Calculated properties

crystal, symmetry, system, functional, net spin moment of the cell [μB], largest spin moment on one atom [μB]
MnZnTi2O6, R3, "In substituting for Zn, 1 in 4", DFT (PBEsol), 19, 4.009